{"formula": "TiHf₆C₅N₂", "sg": "Cm", "case": "neutral vacancy on the Hf sublattice (site 1 of 6), 42-site supercell", "xc": "DFT-PBEsol", "remark": "doubtful: the average over energy may be far from the value at the Fermi level itself, and can even change the other way", "density of states within about 0.4 eV of the Fermi level [states/eV per atom]": 0.175}
{"formula": "MgY6Ru5", "sg": "C2/m", "case": "Ag substituting for Ru (site 3 of 3), 1 in 10", "xc": "DFT (r2SCAN)", "density of states within about 0.4 eV of the Fermi level [states/eV per atom]": 0.514}
{"formula": "ScPt2Sn", "sg": "P63/mmc", "xc": "HISS", "density of states within about 0.4 eV of the Fermi level [states/eV per atom]": 0.285}
{"formula": "TlLu₃C", "sg": "Pm3̄m", "case": "La-on-Lu substitution, site fraction 1/24", "xc": "SG4", "density of states within about 0.4 eV of the Fermi level [states/eV per atom]": 0.284}
{"formula": "Ba2Pd4As3Bi", "sg": "C222", "case": "Cu substituting for Pd (site 2 of 3), 1 in 12", "xc": "r²SCAN+SOC", "density of states within about 0.4 eV of the Fermi level [states/eV per atom]": 0.496}
{"formula": "Ga₅CoY", "sg": "P4/mmm", "case": "Ni-on-Co substitution, site fraction 1/4", "xc": "DFT (r2SCAN)", "density of states within about 0.4 eV of the Fermi level [states/eV per atom]": 0.330}
{"formula": "TiYMg₆", "sg": "P4/mmm", "xc": "hybrid DFT (HSE06)", "density of states within about 0.4 eV of the Fermi level [states/eV per atom]": 0.479, "spin polarisation near the Fermi level [%]": -11.02, "largest spin moment on one atom [μB]": 1.849}
{"formula": "Ba2GaSi3", "sg": "Fmmm", "xc": "DFT (r2SCAN)", "density of states within about 0.4 eV of the Fermi level [states/eV per atom]": 0.453}